Simulation summary

B2 HfCo (Pm-3m), under an applied pressure of 12 GPa / PBE (remark: not the ground state; doubtful) / mean density of states in a window of roughly ±0.2 eV centred on EF: 1.028 states/eV per atom / max. atomic spin moment ms: 0.001 Bohr magnetons
InAlPAs (P3m1), -2.4% biaxial strain in the (0001) plane / PBE / calculated minimum direct band gap: 0.562 eV
Y2Bi2SbCl (P3m1) / r2SCAN+D3(BJ) / mass density: 6.538 g cm⁻³ / ⟨dNN⟩: 3.027 Å / lattice constant a: 4.185 Å / length of lattice vector c: 25.21 Å / mean bond length between the Sb site and its 6 nearest neighbours: 3.065 Å
HfS3, 2D sheet / HSE06 / CBM depth below vacuum: 4.53 eV
MnCoPdNi (Pmm2), -1% biaxial strain in the (010) plane / PBEsol / volume per atom: 12.1 Å3/atom
Rb2PbO3 (Cmc21), -1% equibiaxial strain in (001) / PBE / calculated bandgap: 1.32 eV
Hf6CN5 (C2/m) / optB88-vdW (remark: doubtful: it includes the strain energy of another functional's geometry) / ΔEf: -1.99 eV atom⁻¹
Sn3C2Ge (Cmc21) / PBE / ΔEf: 0.68 eV atom⁻¹
Ga2SbBr (Cm) / PBE+D3(BJ) / lattice constant a: 16.09 Å / unit-cell parameter b: 4.296 Å / length of lattice vector c: 10.28 Å / mass density: 4.982 g cm⁻³ / ⟨dNN⟩: 2.613 Å / β angle of the conventional unit cell: 106.3 deg
Co5Cu (P-3m1), -0.8% biaxial strain in the (0001) plane / WC / mean density of states in a window of roughly ±0.2 eV centred on EF: 1.053 states/eV per atom / degree of spin polarisation around EF: -68.57 % / max. atomic spin moment ms: 1.688 Bohr magnetons
NbPBr (P-6m2), -0.75% equibiaxial strain in (0001) / PBE+D3(BJ) / strain perpendicular to the (0001) plane: 0.415 %
Mo3ReS5Se3 (P3m1), uniaxially strained by +3% along [1-100], zero transverse strain / PBE+D3(BJ) / magnetic moment: 0.04 Bohr magnetons per atom
FeCo2Ni (P4/mmm), on the lattice of FePt2Ni / PBE / degree of spin polarisation around EF: -69.62 % / max. atomic spin moment ms: 2.917 Bohr magnetons / polarization-averaged intraband plasma energy: 5.900 eV / Drude ħω_p (ab-plane component): 5.876 eV / ωp ∥ c: 5.949 eV / ρ0λ averaged over transport directions: 7.486 10⁻¹⁶ Ω m²
Cu2SeBr2 (Pmmm), under an applied pressure of 2 GPa / PBEsol+D3(BJ) / mean density of states in a window of roughly ±0.2 eV centred on EF: 0.789 states/eV per atom
Al2TeSe, 2D sheet, with the lattice vectors of Ga2TeSe / HSE06 / calculated minimum direct band gap: 2.693 eV
Bi-II / PBEsol / mean density of states in a window of roughly ±0.2 eV centred on EF: 0.547 states/eV per atom